Simulation summary

## BaGeTe2 [R-3m, rhombohedral]
GGA-PBEsol results
remark: without LO-TO splitting
ω_max(Γ): 138 1/cm

## Au2CuPS4 [I-4, tetragonal]
r2SCAN+D3(BJ) results
remark: without LO-TO splitting
ω_max(Γ): 453 1/cm

## MgCd3SSe3 [R3m], +1% biaxial strain in the (0001) plane
GGA-PBEsol results
remark: without LO-TO splitting
ω_max(Γ): 297 1/cm

## RuPdO2 [R-3m, rhombohedral]
HSE results
remark: without LO-TO splitting
ω_max(Γ): 704 1/cm

## Cd2HgSeTe2 [Cm, monoclinic], +2.25% shear strain between [001] and [010]
GGA-PBEsol results
remark: without LO-TO splitting
ω_max(Γ): 175 1/cm

## GaSeI [P2_1/m, monoclinic]
rVV10 results
remark: without LO-TO splitting
ω_max(Γ): 267 1/cm

## Cs2MgBrClI2 [Immm]
r²SCAN results
remark: without LO-TO splitting
ω_max(Γ): 203 1/cm

## CaBi2O6 [P-31m, trigonal], +1% biaxial strain in the (0001) plane
MACE-MPA-0 (machine-learned potential) results
remark: without LO-TO splitting
ω_max(Γ): 560 1/cm

## PtNiB2 [Pmn21]
PET-OMat-S (machine-learned potential) results
remark: without LO-TO splitting
ω_max(Γ): 686 1/cm

## MgInBr2Cl [P4/mmm, tetragonal], +2% uniaxial strain along [110]
r²SCAN results
remark: without LO-TO splitting
ω_max(Γ): 330 1/cm

## Mg2YNbO6 [R3, rhombohedral], on the lattice of Mg2ScNbO6
GGA-PBEsol results
remark: without LO-TO splitting
ω_max(Γ): 755 1/cm

## AsGa3N4 [R3m]
PET-OMat-S (machine-learned potential) results
remark: without LO-TO splitting
ω_max(Γ): 600 1/cm

## CaIrGe2 [R-3m, rhombohedral]
MACE-MPA-0 (machine-learned potential) results
remark: without LO-TO splitting
ω_max(Γ): 181 1/cm

## Zr2Ni2Si [Immm, orthorhombic]
GGA-PBEsol results
remark: without LO-TO splitting
ω_max(Γ): 414 1/cm

## stannite Cu2ZnSiTe4, at 6 GPa
HSE results
remark: without LO-TO splitting
ω_max(Γ): 398 1/cm

## ordered CdS0.2Se0.4Te0.4 [R3m, rhombohedral]
GGA-PBEsol results
remark: without LO-TO splitting
ω_max(Γ): 204 1/cm

## NaMg2AlS4 [I-42m], +1.2% biaxial strain in the (100) plane
r²SCAN results
remark: without LO-TO splitting
ω_max(Γ): 436 1/cm

## Ta2NbW5 [P-4m2, tetragonal]
SevenNet-l3i5 (machine-learned potential) results
remark: without LO-TO splitting
ω_max(Γ): 201 1/cm

## Ga2AlPAs2 [I-4m2, tetragonal], at 0.5 GPa
r²SCAN results
remark: without LO-TO splitting
ω_max(Γ): 399 1/cm

## ScGa4AlN6 [P3m1, trigonal]
GGA-PBEsol results
remark: without LO-TO splitting
ω_max(Γ): 756 1/cm

## InCdGaF6 [P312, trigonal], +3.6% biaxial strain in the (0001) plane
GGA-PBEsol results
remark: without LO-TO splitting
ω_max(Γ): 471 1/cm

## ordered GaP0.2As0.6Sb0.2 [R3m, rhombohedral], +2.25% uniaxial strain along [11-20]
r²SCAN results
remark: without LO-TO splitting
ω_max(Γ): 356 1/cm

## SnPbGe2Te6 [P312, trigonal]
r2SCAN+rVV10 results
remark: without LO-TO splitting
ω_max(Γ): 272 1/cm

## MoRhAg [Imm2, orthorhombic]
HSE results
remark: without LO-TO splitting
ω_max(Γ): 229 1/cm

## SrTaP2O8 [C2/m], +1% biaxial strain in the (001) plane
r²SCAN results
remark: without LO-TO splitting
ω_max(Γ): 1201 1/cm

## SrZrPt2 [P4/mmm, tetragonal]
r²SCAN results
remark: without LO-TO splitting
ω_max(Γ): 191 1/cm

## LuSc5N6 [P-3m1, trigonal]
PET-MAD-S 1.6 (machine-learned potential) results
remark: without LO-TO splitting
ω_max(Γ): 661 1/cm

## ordered In0.6Ga0.2Al0.2As [R3m, rhombohedral]
r²SCAN results
remark: without LO-TO splitting
ω_max(Γ): 365 1/cm

## KTlPb2Cl6 [R3, rhombohedral], +1% biaxial strain in the (10-10) plane
r²SCAN results
remark: without LO-TO splitting
ω_max(Γ): 235 1/cm

## BaAgSn [P6_3/mmc, hexagonal]
MACE-MPA-0 (machine-learned potential) results
remark: without LO-TO splitting
ω_max(Γ): 121 1/cm

## Cd4S2SeTe [R3m]
BEEF-vdW results
remark: without LO-TO splitting
ω_max(Γ): 268 1/cm

## Cs3SeO4H [P-43m, cubic], on the lattice of Cs3SO4H
AM05 results
remark: without LO-TO splitting
ω_max(Γ): 825 1/cm